CuInAl [F-43m]
functional: DFT-PBEsol
theoretical VBM–CBM gap: 0.00 eV